Computed values

r2SCAN+U predicts that MnAsF8 [C2/m, #12] has a density ρ of 3.70 g cm⁻³.
DFT-r2SCAN gives GaPtY [Pnma, #62] a density ρ of 10.07 g cm⁻³, a decomposition energy (negative if stable) of -76 meV atom⁻¹, a cohesive energy (E_coh) of 5.42 eV per atom and a DOS at the Fermi level of 0.52 per eV per atom.
DFT-r2SCAN predicts that CaLaCoO4 [P4/mmm] has a density ρ of 5.92 g cm⁻³, a decomposition energy (negative if stable) of 50 meV atom⁻¹, a cohesive energy (E_coh) of 5.85 eV per atom and a DOS at the Fermi level of 0.16 per eV per atom.
DFT-r2SCAN gives Sc2LiSi2 [P4/mbm, #127] a density ρ of 2.81 g cm⁻³, a decomposition energy (negative if stable) of 61 meV atom⁻¹, a cohesive energy (E_coh) of 4.44 eV per atom and a DOS at the Fermi level of 0.63 per eV per atom.
DFT-r2SCAN gives SnCuCa [Imm2, #44] a density ρ of 5.56 g cm⁻³, a decomposition energy (negative if stable) of 3 meV atom⁻¹, a cohesive energy (E_coh) of 3.58 eV per atom and a DOS at the Fermi level of 0.34 per eV per atom.
r2SCAN+rVV10 predicts that Ga2MgTe4 [Pc, #7] has a density ρ of 5.01 g cm⁻³, a decomposition energy (negative if stable) of 5 meV atom⁻¹ and a cohesive energy (E_coh) of 3.12 eV per atom.
DFT-r2SCAN predicts that calcium pyroniobate (Ca2Nb2O7) [Cmc2_1, #36] has a density ρ of 4.39 g cm⁻³, a decomposition energy (negative if stable) of 22 meV atom⁻¹ and a cohesive energy (E_coh) of 6.53 eV per atom. As measured, Ca2Nb2O7 (P21) has a density of 4.39 g/cm³.
DFT-r2SCAN gives Ta2Ba3RaO9 [P-6, #174] a density ρ of 7.02 g cm⁻³ and a cohesive energy (E_coh) of 6.46 eV per atom.
DFT-r2SCAN gives Cd3Zr [Pm-3m, #221] a density ρ of 8.43 g cm⁻³, a cohesive energy (E_coh) of 2.36 eV per atom and a DOS at the Fermi level of 0.77 per eV per atom.
DFT-r2SCAN gives Fe2La2Ge2N [C2/m, #12] a density ρ of 6.86 g cm⁻³, a decomposition energy (negative if stable) of 1 meV atom⁻¹, a cohesive energy (E_coh) of 5.03 eV per atom and a DOS at the Fermi level of 0.37 per eV per atom.
DFT-r2SCAN gives Ba2MnSbO6 [I4/mmm] a density ρ of 6.76 g cm⁻³ and a cohesive energy (E_coh) of 5.14 eV per atom.
DFT-r2SCAN gives Mn3NiN [I4/mcm] a density ρ of 6.75 g cm⁻³, a decomposition energy (negative if stable) of 48 meV atom⁻¹, a cohesive energy (E_coh) of 4.19 eV per atom and a DOS at the Fermi level of 0.57 per eV per atom.